Computed values

- MoTaCN in R3m: DFT (r2SCAN) (remark: doubtful: it includes the strain energy of another functional's geometry) heat of formation -0.56 eV/atom
- GaBN2 in P3m1: PET-OMAD-S (machine-learned potential) compression modulus 241 GPa
- InAl5P6 in Cm, on the lattice of InGa5P6: DFT (PBEsol) computed smallest direct gap 1.441 eV
- SnCs₂BrI₅ in I4mm: MS2 (remark: doubtful: it includes the strain energy of another functional's geometry) heat of formation -1.16 eV/atom